Simulation summary

formula & symmetry & case & theory & remark & harmonic wavenumber [cm-1] \\
\hline
H–Si(100)(2×1) with one Si–H bond per dimer atom & - & gain peak (mostly the C-C stretch of CH bonded to two C and Ru; the higher in wavenumber of 2 such) in the infrared difference spectrum (after less before, reacting groups only, field normal to the surface, 20 cm-1 line width) of the step Si-H* + RuCp2 → Si-Ru(C5H5)* + CpH, simulation cell of 1.2 nm² & r2SCAN+rVV10 & the product may have lower forms & 1370 \\
α-quartz SiO2 & P3221 & C on Si's site next to F on O's site, charge +1, C1 symmetry, local vibrational mode: the highest of 4 & RPBE at r2SCAN's lattice & its lab check passed, but had no case like this & 1480 \\